- diniobium nitride in P3̄1m, trigonal, lithium at the niobium position: PBEsol on r2SCAN geometries (remark: not checked against measurements) solution energy of Li relative to bulk Li and bulk Nb 1.32 eV
- dimolybdenum carbide in Pbcn, orthorhombic, gold at the carbon position: PBEsol on r2SCAN geometries (remark: not checked against measurements) solution energy of Au relative to bulk Au and diamond 6.91 eV
- tungsten disilicide in I4/mmm, tetragonal, iron at the tungsten position, chemical potentials bounded by the elemental phases or spontaneous vacancy formation, competing compounds not considered: optB86b-vdW on r2SCAN geometries (remark: not checked against measurements; may not be converged with the cell's size) Fe impurity formation energy in the W-rich limit, referenced to bulk Fe 0.96 eV, Fe impurity formation energy in the Si-rich limit, referenced to bulk Fe 0.03 eV
- added Ir atom in a-Ta₂O₅, q = +2, midgap Fermi level, mean over the most stable site in each supercell: r2SCAN+rVV10 on r2SCAN geometries (remark: not checked against measurements; a learned potential made the glass) solution energy relative to bulk Ir 2.17 eV, solution energy with a gas-phase Ir atom as reference -5.41 eV
- Al in Fm-3m, interstitial S, most stable site, S next to 4 Al, S taken from H2S with release of H2: RPBE on rescaled r2SCAN geometries (remark: not checked against measurements) E_sol (no ZPE) 2.13 eV, E_sol incl. r2SCAN ZPE 2.06 eV
- pentatitanium trisilicide in P6₃/mcm, hexagonal, F bound to the Si vacancy, fluorine absorbed from gaseous F₂ at a site bordered by 3 Ti, counting the cost of creating the vacancy by moving one Si to its elemental phase: r2SCAN+rVV10 on rescaled r2SCAN geometries (remark: not checked against measurements) E_sol (no ZPE) -0.31 eV, E_sol incl. r2SCAN ZPE -0.30 eV
- iridium monosilicide in Pnma, orthorhombic, zinc at the silicon position, chemical potentials bounded by the elemental phases or spontaneous vacancy formation, competing compounds not considered: PBEsol on r2SCAN geometries (remark: not checked against measurements) Zn impurity formation energy in the Ir-rich limit, referenced to bulk Zn 0.25 eV, Zn impurity formation energy in the Si-rich limit, referenced to bulk Zn 1.71 eV
- added W atom in a-HfO₂, for q = 0, averaged over cells with only the lowest-energy site of each counted: r2SCAN+rVV10 on r2SCAN geometries (remark: not checked against measurements; a learned potential made the glass; the glass settled further in some cells) solution energy relative to bulk W 4.20 eV, solution energy with a gas-phase W atom as reference -4.16 eV
- tungsten carbide in P6̄m2, hexagonal, chromium at the tungsten position: RPBE on r2SCAN geometries (remark: not checked against measurements) solution energy of Cr relative to bulk Cr and bulk W 0.72 eV
- zirconium monocarbide in Fm3̄m, cubic, chromium at the zirconium position: RPBE on r2SCAN geometries (remark: not checked against measurements) solution energy of Cr relative to bulk Cr and bulk Zr 3.36 eV
- hafnium mononitride in Fm3̄m, cubic, niobium at the hafnium position, chemical potentials bounded by the elemental phases or spontaneous vacancy formation, competing compounds not considered: r2SCAN meta-GGA (remark: not checked against measurements) Nb impurity formation energy in the Hf-rich limit, referenced to bulk Nb 0.80 eV, Nb impurity formation energy in the N-rich limit, referenced to bulk Nb -0.09 eV
- added Co atom in a-ZrSiO₄, for q = 0, averaged over cells with only the lowest-energy site of each counted: DD-PBE0 on r2SCAN geometries (remark: not checked against measurements; a learned potential made the glass; charge or spin leaves the guest in some cells) solution energy with a gas-phase Co atom as reference -1.28 eV
- palladium silicide in P6̄2m, hexagonal, cobalt interstitial: PBEsol on r2SCAN geometries (remark: not checked against measurements) solution energy of Co relative to bulk Co 1.25 eV
- amorphous MgAl2O4, one N2 molecule, at one cell's lowest site, centred 2.28 Å from the nearest atom of the undisturbed glass, closest contact N to Mg 2.10 Å: r2SCAN+rVV10 (remark: not checked against measurements; a learned potential made the glass; bonds of the glass change) solution energy E_sol (gas-phase reference, negative = bound) 0.65 eV, zero-point energy correction to the solution energy 0.07 eV
- cobalt disilicide in Fm3̄m, cubic, vanadium at the silicon position, chemical potentials bounded by the elemental phases or spontaneous vacancy formation, competing compounds not considered: optB86b-vdW on r2SCAN geometries (remark: not checked against measurements) V impurity formation energy in the Co-rich limit, referenced to bulk V -0.60 eV, V impurity formation energy in the Si-rich limit, referenced to bulk V 0.07 eV
- N5 Ta4 in I4/m, tetragonal, F bound to the N vacancy, most favorable of the nonequivalent N sites, F surrounded by 4 Ta and 12 N, counting the cost of creating the vacancy, chemical potentials of F from gaseous F₂ and of N from its elemental phase: RPBE on rescaled r2SCAN geometries (remark: not checked against measurements) E_sol (no ZPE) -0.28 eV, E_sol incl. r2SCAN ZPE -0.26 eV